| Formula | Symmetry | System | Method | Remark | Result |
|---|---|---|---|---|---|
| hexafluorobutadiene adsorbed on fluorinated monoclinic ZrO2(-111), with 18.0 F per nm² | - | associative (non-dissociative) adsorption at 0.75 nm⁻² | r²SCAN+rVV10 | not checked against measurements; the surface is metastable, as it has a lower form | E_ads (negative for stable adsorption) -0.66 eV |
| monoclinic (P21/c) Hf0.5Zr0.5O2 with Fe on 12.5% of the cation sites and compensating vacancies on 3.12% of the O sites | - | stress-free, one quasi-random Hf14Zr14Fe4O62 cell | r²SCAN+rVV10 | - | mean strain-clamped static permittivity, electronic plus ionic 18.9; minimum principal value of the static relative permittivity tensor at fixed strain 16.1; intermediate principal component of the static permittivity tensor (clamped) 19.3; largest principal low-frequency dielectric constant, clamped (fixed strain) 21.2 |
| diamond-cubic Ge | Fd-3m | vacancy of Ge next to interstitial O, at the measured lattice, charge -1, spin 1/2, about Cs symmetry | hybrid DFT (HSE06) | probably depends on the cell's size; sensitive to the k-mesh | total germanium spin population 0.97 electrons; total oxygen spin population 0.03 electrons |
| AlH2Cp adsorbed on Al-terminated Al3Ta(110) | - | - | detailed balance with unit sticking on r²SCAN+rVV10//rev-vdW-DF2 | the same calculation in rev-vdW-DF2 missed its lab check on binding energies | log10 k_des(200 °C) in s⁻¹ -10.3; log10 k_des(300 °C) in s⁻¹ -5.3; log10 k_des(400 °C) in s⁻¹ -1.9 |
| amorphous InGaZnO₄ with a low mass density of 4.75 g cm⁻³ | - | In atom (bonded to 5 O; to 6 O without the defect; 2.52 Å from the defect) at an O vacancy (charge +2; the missing O was bonded to 2 In and 1 Zn; nearest metals In at 2.5 Å, Zn at 2.6 Å, In at 2.7 Å, Ga at 3.3 Å and Ga at 3.6 Å) | DFT (r2SCAN) | not checked against measurements; a learned potential made the glass; the structure isn't a minimum in HSE06; includes a lasting rearrangement of the glass; without the cell's charged background, about 0.2 eV higher per unit of positive charge; with the core hole its sign may differ | initial-state contribution to the In 1s binding energy shift from the average over In atoms in the defect-free film -0.13 eV; initial-state In 1s core-level binding energy shift relative to the same atom in the defect-free structure 0.14 eV |
| α-cristobalite SiO2(101) with 4.9 single silanols per nm² | - | reaction O-MoCl2(OH)2* + H2O → O-MoCl(OH)3* + HCl (co-reactant's ligand exchange; following O-H* + MoCl5 → O-MoCl4* + HCl and then O-MoCl4* + H2O → O-MoCl3(OH)* + HCl and then O-MoCl3(OH)* + H2O → O-MoCl2(OH)2* + HCl; the grafted Mo is bonded to one O of the surface), 1.63 nm² cell | rev-vdW-DF2//r²SCAN+rVV10 | r2SCAN+rVV10 missed its lab check on barriers; a lower path may exist; other bonds change too | activation barrier relative to the adsorbed state 0.66 eV; transition-state energy relative to the separated reactants -0.07 eV; Eb,rev from an intermediate state 0.42 eV; maximum uphill energy along the full pathway through desorption, from any state to any later one 0.92 eV |
| CCHCHCHC(ads) on Ir(111) | - | - | rev-vdW-DF2 | - | sum of net atomic Bader charges over the adsorbate -0.59 e; work function change upon adsorption at one adsorbate per 1.03 nm² -0.83 eV; highest harmonic vibrational frequency of the adsorbate 3090 cm⁻¹ |
| gaseous SnCl(NMe2)2⁺ | - | singlet, cation of: chlorobis(dimethylamido)tin | ωB97X-D3(BJ) | a ground state's spin is unsure | vibrational zero-point energy 4.540 eV |
| amorphous Si2N2O with 1.7 NH2, 3.4 OH and 3.4 NH per nm² | - | reaction N-H* + SiHCl3 → N-SiHCl2* + HCl, 1.18 nm² cell, gas at 10 Pa | transition-state theory on HSE06-D3(BJ)//r²SCAN+rVV10 | r2SCAN+rVV10 missed its lab check on sticking probabilities; includes a surface proton's move; its edge-sharing tetrahedra may be unusually reactive; one patch of a glass that a learned potential made; the slab has a lower form; with estimated vibrations | decadic logarithm of the rate coefficient in s⁻¹ for reaction out of the adsorbed state at 250 °C 8.0 |
| the reaction TiI3* → TiI2* + I* on Si/Ti-terminated C54-TiSi2(131) (axes a < b < c) | - | - | optB88-vdW//rev-vdW-DF2 | the same calculation in rev-vdW-DF2 missed its lab check | activation energy (Ea) relative to the adsorbed reactant state 0.14 eV |
| biaxially strained H-covered Si(001)-(2×1), ε = +1.5% | - | reaction Si2H6(g) + H* → SiH3* + SiH4(g) (exchange with a surface group; the molecule's Si atom gives one of its own H atoms to the leaving group, and takes the surface's) at a surface Si atom, surface cell area 2.44 nm² | r²SCAN+rVV10 | - | ZPE contribution to the surface reaction barrier Ea, referenced to the adsorbed reactant -0.04 eV; zero-point energy correction to the transition-state energy relative to the separated reactants 0.00 eV; zero-point energy correction to the adsorption energy before reaction 0.04 eV; ZPE correction to the reaction energy, separated reactants → separated products -0.01 eV |
| bare Cu(111) versus amorphous SiO2 with 4.1 OH per nm² | - | initial uptake of HfCl4 with no inhibitor, precursor at 10 Pa | transition-state theory on r²SCAN+rVV10 (no better than guessing on published processes) | this method missed its lab check on sticking probabilities; first steps on ideal surfaces, not a film's selectivity; one patch of a glass that a learned potential made; the limits are for a further step that takes 1 s or no time; the slab has a lower form; this approach missed its lab check on selectivity | lower bound on log10 of the ratio of uptake rates, Cu(111) to SiO₂, at 150 °C -3.0; lower bound on log10 of the ratio of uptake rates, Cu(111) to SiO₂, at 250 °C -5.5; lower bound on log10 of the ratio of uptake rates, Cu(111) to SiO₂, at 350 °C -7.1; upper bound on log10 of the uptake-rate ratio, Cu(111) to SiO₂, at 150 °C 0.0; upper bound on log10 of the uptake-rate ratio, Cu(111) to SiO₂, at 250 °C 0.0; upper bound on log10 of the uptake-rate ratio, Cu(111) to SiO₂, at 350 °C 0.0 |
| Σ57 (227)[1-10] symmetric tilt grain boundary in CsCl-type NiAl | - | - | RPBE | not checked against measurements | work of separation, W_sep 2.88 J m⁻² |
| H diffusion toward the bulk at the Si-terminated CoSi₂(111) surface | - | 2.0 × 10¹⁴ H atoms/cm², migration from the most favorable site no deeper than 2.58 Å to the most favorable one 2.58–5.16 Å deep | r²SCAN+rVV10 on rescaled rev-vdW-DF2 geometries | not checked against measurements; the thin clean slab is slightly more stable with its upper planes slid | overall electronic energy barrier (w/o ZPVE) 0.30 eV |
| amorphous indium gallium zinc oxide with an atomic ratio of In:Ga:Zn = 4:1:1 | - | O atom (bonded to 4 In; 3.44 Å from the defect) at an O vacancy (charge +2; the missing O was bonded to 3 In and 1 Zn; nearest metals In at 2.4 Å, In at 2.6 Å, Zn at 2.6 Å, In at 2.7 Å and In at 3.3 Å) | HSE06 on r²SCAN geometries | such values missed their lab check; a learned potential made the glass | ¹⁷O quadrupolar coupling constant C_Q 3.52 MHz |
| gas-phase reaction Zr(NMe2)3(dmae) → Zr(NMe2)3 + dmae | - | dmae: 2-dimethylaminoethoxo | PBE0-D3(BJ) | not checked against measurements | bond strength as the dissociation enthalpy at T = 298 K 480.9 kJ mol⁻¹; entropy of reaction, ΔS_rxn (T = 298 K, P = 1 bar) 217 J/(mol K) |
| wurtzite AlN with Be on 2.08% of the cation sites and O on 2.08% of the anion sites | - | stress-free, one quasi-random Al47BeN47O cell | DFT (PBEsol) | - | vL along c at constant D 10.84 km/s |
| amorphous In-Ga oxide (In:Ga = 3:1) | - | In atom (bonded to 5 O; 3.79 Å from the defect) at interstitial H (charge +1; as a hydroxyl; nearest metals Ga at 2.5 Å, In at 2.7 Å, Ga at 2.9 Å, Ga at 3.2 Å and In at 3.2 Å) | LAK on r²SCAN geometries | such values missed their lab check, which had only other elements; a learned potential made the glass | C_Q (e²qQ/h) of ¹¹⁵In -163 MHz |
| free-standing defect-free H-phase MoS₂ monolayer with one Cu adatom, at 6% biaxial tensile strain | - | - | rev-vdW-DF2 on r²SCAN+rVV10 geometries | not checked against measurements | activation energy for penetration of the sheet from the site where it lands 2.16 eV |
| hexagonal SiC | #186 | Ni dopant on the Si sublattice at the C core of the 90° Shockley partial on the basal plane, 4H polytype, Burgers vector 1/3⟨1-100⟩, line along ⟨11-20⟩, glide plane (0001), core structure: glide set, with the double-period reconstruction, one defect per 12.3 Å of line | HSE06 on r²SCAN geometries | not checked against measurements | most stable charge state at the dislocation core with the Fermi level at mid-gap -1 e; stable q (bulk site, EF − EV = Eg/2) -1 e; charge transition level ε(0/-1) at the dislocation core, relative to the bulk VBM 1.17 eV; charge transition level ε(-1/-2) at the dislocation core, relative to the bulk VBM 2.70 eV; ε(+1/0) − E_VBM in the bulk 0.40 eV; ε(0/-1) − E_VBM in the bulk 0.82 eV |
| monoclinic Ba₂PdP₃ | #14 | r²SCAN geometry, a < b < c setting | DFT (r2SCAN) | without dispersion, so weakly bound layers or chains may lie too far apart | resistivity × mean free path (constant MFP, based on direction-averaged conductivity) 47.7 ×10⁻¹⁶ Ω m² |
| H-passivated Si₀.₇₅Ge₀.₂₅(001)-2×1, except at the reaction site, pseudomorphic to Si with −1.0% in-plane strain | - | reaction B2H6(g) → BH3* + BH3(g) (dissociative adsorption) at the two atoms of one dimer (bare Si and bare Si), surface cell area 2.36 nm² | RPBE//r²SCAN+rVV10 | not checked against measurements; one random arrangement of the alloy | pre-reaction adsorption energy, negative when bound 0.24 eV; ΔE_rxn from the separated reactants to the separated products 0.22 eV |
| m-HfO₂ (P21/c) with Ce on 6.25% of cation sites, arranged so the dopants fill neighbouring cation planes in turn, the planes normal to the polar phase's b axis | - | Hf₃₀Ce₂O₆₄ supercell, cell shape and volume relaxed to zero stress | r²SCAN+rVV10 | - | mean net Bader charge of Ce 2.41 e; mean net Bader charge of Hf 2.72 e; mean net Bader charge of O -1.35 e |
| gas-phase reaction SiCl3I → SiCl3 + I | - | - | a collision-limit estimate on r²SCAN-D4//PBE0-D3(BJ) with Lindemann falloff | not checked against measurements | log10 of an upper bound on the rate constant in s⁻¹ at 300 °C, in 100 Pa of N₂ -10.5 |